- C4H9O3ReS [P212121, No. 19]: r²SCAN+rVV10 shifted to the HSE06 gap static refractive index n(0) 1.87, ε<sub>inf</sub> 3.49, refractive index n (λ = 589 nm) 1.92, Δn(λ → ∞) 0.133, optical anisotropy Δn (589 nm) 0.163, Abbe value 21
- Li2CaGeCl6 [C2/c]: r²SCAN+rVV10 shifted to the HSE06 gap static refractive index n(0) 1.80, ε<sub>inf</sub> 3.23, refractive index n (λ = 589 nm) 1.84, Δn(λ → ∞) 0.046, optical anisotropy Δn (589 nm) 0.054, Abbe value 27
- K<sub>3</sub>HfS<sub>3</sub> [C2/m, monoclinic]: r²SCAN+rVV10 shifted to the HSE06 gap static refractive index n(0) 2.40, ε<sub>inf</sub> 5.74, refractive index n (λ = 589 nm) 1.94, Δn(λ → ∞) 0.935, optical anisotropy Δn (589 nm) 1.185, lowest photon energy with direct absorption coefficient α<sub>dir</sub> ≥ 1 μm⁻¹ 1.00 eV
- Ca8As5H [I-4]: r²SCAN+rVV10 shifted to the HSE06 gap static refractive index n(0) 2.79, ε<sub>inf</sub> 7.77, refractive index n (λ = 589 nm) 3.31, Δn(λ → ∞) 0.048, optical anisotropy Δn (589 nm) 0.085, lowest photon energy with direct absorption coefficient α<sub>dir</sub> ≥ 1 μm⁻¹ 2.26 eV
- alpha-PrB<sub>3</sub>O<sub>6</sub>: r²SCAN shifted to the HSE06 gap static refractive index n(0) 1.73, ε<sub>inf</sub> 3.01, refractive index n (λ = 589 nm) 1.75, Δn(λ → ∞) 0.074, optical anisotropy Δn (589 nm) 0.077, Abbe value 69
- RuPS [P2<sub>1</sub>/c, monoclinic]: r²SCAN shifted to the HSE06 gap static refractive index n(0) 3.87, ε<sub>inf</sub> 15.0, refractive index n (λ = 589 nm) 4.64, Δn(λ → ∞) 0.097, optical anisotropy Δn (589 nm) 0.826, lowest photon energy with direct absorption coefficient α<sub>dir</sub> ≥ 1 μm⁻¹ 1.82 eV
- Rb<sub>2</sub>AgInAs<sub>2</sub> [Ibam, orthorhombic]: r²SCAN+rVV10 shifted to the HSE06 gap static refractive index n(0) 3.03, ε<sub>inf</sub> 9.17, refractive index n (λ = 589 nm) 3.60, Δn(λ → ∞) 0.340, optical anisotropy Δn (589 nm) 0.674, lowest photon energy with direct absorption coefficient α<sub>dir</sub> ≥ 1 μm⁻¹ 0.95 eV
- Na<sub>3</sub>PmBi<sub>2</sub>Te<sub>6</sub> [C2/m, monoclinic]: r²SCAN+rVV10 shifted to the HSE06 gap static refractive index n(0) 3.21, ε<sub>inf</sub> 10.3, refractive index n (λ = 589 nm) 4.03, Δn(λ → ∞) 0.291, optical anisotropy Δn (589 nm) 0.720, lowest photon energy with direct absorption coefficient α<sub>dir</sub> ≥ 1 μm⁻¹ 2.44 eV
- Rb<sub>3</sub>SiH<sub>7</sub> [P4/mbm, tetragonal]: r²SCAN shifted to the HSE06 gap static refractive index n(0) 1.72, ε<sub>inf</sub> 2.94, refractive index n (λ = 589 nm) 1.76, Δn(λ → ∞) 0.018, optical anisotropy Δn (589 nm) 0.020, Abbe value 25
- Ba<sub>3</sub>FeTa<sub>2</sub>O<sub>9</sub> [C2/m, monoclinic]: r²SCAN+U shifted to the HSE06 gap static refractive index n(0) 2.13, ε<sub>inf</sub> 4.55, refractive index n (λ = 589 nm) 2.20, Δn(λ → ∞) 0.025, optical anisotropy Δn (589 nm) 0.034, lowest photon energy with direct absorption coefficient α<sub>dir</sub> ≥ 1 μm⁻¹ 2.86 eV
- Be<sub>2</sub>(BO<sub>3</sub>)I [R-3c, rhombohedral]: r²SCAN shifted to the HSE06 gap static refractive index n(0) 1.78, ε<sub>inf</sub> 3.15, refractive index n (λ = 589 nm) 1.81, Δn(λ → ∞) 0.140, optical anisotropy Δn (589 nm) 0.154, Abbe value 36
- Sr<sub>2</sub>CaAlO<sub>4</sub>F [Fmmm, orthorhombic]: r²SCAN shifted to the HSE06 gap static refractive index n(0) 1.75, ε<sub>inf</sub> 3.07, refractive index n (λ = 589 nm) 1.77, Δn(λ → ∞) 0.008, optical anisotropy Δn (589 nm) 0.009, Abbe value 55
- LaBiCl<sub>6</sub> [C2/m, monoclinic]: r²SCAN shifted to the HSE06 gap with spin–orbit coupling static refractive index n(0) 1.98, ε<sub>inf</sub> 3.90, refractive index n (λ = 589 nm) 2.06, Δn(λ → ∞) 0.103, optical anisotropy Δn (589 nm) 0.120, Abbe value 15
- Ca<sub>3</sub>Ge<sub>4</sub> [P6<sub>3</sub>/m, hexagonal]: r²SCAN shifted to the HSE06 gap static refractive index n(0) 4.43, ε<sub>inf</sub> 19.6, refractive index n (λ = 589 nm) 4.10, Δn(λ → ∞) 0.205, optical anisotropy Δn (589 nm) 0.200, lowest photon energy with direct absorption coefficient α<sub>dir</sub> ≥ 1 μm⁻¹ 0.86 eV
- CsTl<sub>2</sub>BiBr<sub>6</sub> [R3, rhombohedral]: r²SCAN+rVV10 shifted to the HSE06 gap static refractive index n(0) 2.01, ε<sub>inf</sub> 4.05, refractive index n (λ = 589 nm) 2.10, Δn(λ → ∞) 0.014, optical anisotropy Δn (589 nm) 0.016, Abbe value 15
- KH<sub>2</sub>Br [Pmmn, orthorhombic]: r²SCAN+rVV10 shifted to the HSE06 gap static refractive index n(0) 1.54, ε<sub>inf</sub> 2.38, refractive index n (λ = 589 nm) 1.56, Δn(λ → ∞) 0.034, optical anisotropy Δn (589 nm) 0.034, Abbe value 39